Relaxed structures from a DFT study of the aqueous cleavage of the Ge-H bond of GeH2(SiH3)-H (a cluster model of SiGe) by acid hydrolysis with H3O⁺; 3 further explicit waters

They can include metastable forms and fragments. Learned potentials proposed many of the starting structures.

The reactants' complex (1 Ge, 15 H, 4 O and 1 Si atoms, charge +1, singlet), relaxed in B3LYP-D4 in a continuum of water:
21
pbc="F F F"
Si 1.845 0.303 -1.964
Ge 1.851 0.622 0.405
H 1.703 -0.723 1.146
O -1.942 -0.568 0.41
O -1.278 0.172 2.785
O -0.408 -2.515 -0.294
O -1.583 1.477 -1.118
H 3.089 -0.395 -2.382
H 1.784 1.614 -2.661
H 0.682 -0.517 -2.388
H 3.179 1.269 0.852
H 0.7 1.546 0.85
H -1.322 -1.324 0.106
H -1.672 -0.297 1.359
H -1.802 0.241 -0.199
H -1.317 -0.545 3.44
H -0.347 0.452 2.773
H 0.476 -2.362 0.081
H -0.269 -2.528 -1.255
H -0.972 2.094 -0.682
H -2.398 1.986 -1.262

The products' complex (1 Ge, 15 H, 4 O and 1 Si atoms, charge +1, singlet), relaxed in B3LYP-D4 in a continuum of water:
21
pbc="F F F"
Si -2.11 1.469 -1.154
Ge -1.761 -0.848 -1.653
H 2.395 -1.756 1.213
O 1.765 0.179 -1.011
O -0.231 -1.367 -0.627
O 1.103 1.459 1.351
O -0.472 -0.762 1.844
H -2.356 1.608 0.301
H -0.896 2.225 -1.542
H -3.284 1.949 -1.923
H -2.805 -1.839 -1.127
H -1.28 -1.189 -3.068
H 1.667 0.708 -0.183
H 2.633 -0.25 -0.946
H 1.797 1.707 1.983
H -0.359 -1.224 0.387
H 0.61 -0.814 -0.85
H -0.037 -1.371 2.462
H 0.588 2.271 1.211
H 2.938 -2.198 1.511
H 0.096 0.046 1.822
